{"compound": "reaction (Cp)* → CHCHCHCHCH* on Rh(111) precovered with 9.9 O per nm²", "system": "surface cell area 1.01 nm²", "method": "r²SCAN+rVV10//rev-vdW-DF2", "remark": "the same calculation in rev-vdW-DF2 missed its lab check on clean surfaces' barriers; the layer rearranges into a higher form than its reference, and a lower one may exist; the search may have missed a lower arrangement of the layer; the slab's lower magnetic state isn't used", "transition-state energy relative to the adsorbed reactant [eV]": 1.88, "reverse activation barrier from the adsorbed product [eV]": 0.41, "change in transition-state energy from the clean surface, with both energies relative to the gas [eV]": 1.93}
{"compound": "interstitial N2 in amorphous In-Ga-O (In:Ga = 1:5)", "system": "at a void-edge site hosting molecular N2 at q = 0, neither N coordinated to a metal, E_F = E_C, N2 gas reference", "method": "DD-PBE0", "remark": "a learned potential made the glass; not checked against measurements; without dispersion; one site in one model", "energy of formation for charge state 0 [eV]": 1.50}
{"compound": "a-Ga2O3", "system": "one H2 molecule", "method": "transition-state theory on rev-vdW-DF2 on r²SCAN+rVV10 geometries", "remark": "not checked against measurements; a learned potential made the glass; for the intact gas, which may also react with the glass; uncertain by an order of magnitude or more; a real film may be far more permeable", "median log10 gas permeability over 5 cells (mol·m⁻¹·s⁻¹·Pa⁻¹, dilute limit, 25 °C)": -46.6, "median log10 gas permeability over 5 cells (mol·m⁻¹·s⁻¹·Pa⁻¹, dilute limit, 200 °C)": -34.4, "median log10 gas permeability over 5 cells (mol·m⁻¹·s⁻¹·Pa⁻¹, dilute limit, 400 °C)": -28.2}
{"compound": "gallium zinc oxide (amorphous, 5 Ga per 1 Zn)", "system": "O atom (bonded to 3 Ga and 1 Zn at 1.84 to 2.29 Å), sample 2, generated by quenching, no defect introduced", "method": "LAK on r²SCAN geometries", "remark": "such values missed their lab check; a learned potential made the glass; the sign means little, as η is near 1", "electric quadrupole coupling constant C_Q of the O-17 nucleus [MHz]": 3.44}
{"compound": "amorphous HfO2 with 6.7 OH per nm²", "system": "HfCl4 adsorbed on a full inhibitor layer of 3-hexyne (bound by hexyne + H* → C6H11*; 2.5 per nm²), less one molecule per cell,, 1.19 nm² cell", "method": "transition-state theory on optB88-vdW//r²SCAN+rVV10", "remark": "not checked against measurements; one patch of a glass that a learned potential made; with estimated vibrations", "Arrhenius E_des for intact molecular desorption at 250 °C [eV]": 1.74, "log10 of the molecular desorption rate constant in s⁻¹ at 150 °C": -3.1, "log10 of the molecular desorption rate constant in s⁻¹ at 250 °C": 0.9, "log10 of the molecular desorption rate constant in s⁻¹ at 350 °C": 3.6}
{"compound": "diamond cubic Si", "space_group": "Fd-3m", "system": "C-N pair (C_i–N_Si), charge -1, C1 symmetry, local vibrational mode: the 3rd highest of 5", "method": "DFT-r2SCAN", "harmonic wavenumber [1/cm]": 667, "vibrational wavenumber in the harmonic approximation using a cell with 64 sites and a single k point [1/cm]": 665, "harmonic frequency ω with nitrogen-15 substituted for the defect's nitrogen-14 atom [1/cm]": 665, "vibrational frequency in the harmonic approximation with the defect's C labelled as ¹³C rather than ¹²C [1/cm]": 648}
{"compound": "amorphous Al2O3 with 7.2 OH per nm²", "system": "reaction O-H* + MoO2Cl2 → O-MoO2Cl* + HCl at a full inhibitor layer of benzotriazole (bound by benzotriazole + OH* → C6H4N3* + H2O; 3.6 per nm²), 1.11 nm² cell, gas at 10 Pa", "method": "transition-state theory on r²SCAN+rVV10", "remark": "not checked against measurements; one patch of a glass that a learned potential made; the slab has a lower form; with estimated vibrations", "log10 of the net turnover frequency in s⁻¹ at 250 °C, neglecting competing reactions": -10.4, "log10 of the net turnover frequency in s⁻¹ at 400 °C, neglecting competing reactions": -8.4, "log10 of the net turnover frequency in s⁻¹ at 550 °C, neglecting competing reactions": -7.0}
{"compound": "gas-phase dissociative electron attachment e⁻ + SiMe2(NC4H8) → SiMe2 + NC4H8⁻", "system": "ligand: pyrrolidino", "method": "r²SCAN-D4//ωB97X-D3(BJ)", "remark": "not checked against measurements", "thermochemical threshold E_th(0 K) [eV]": 2.49}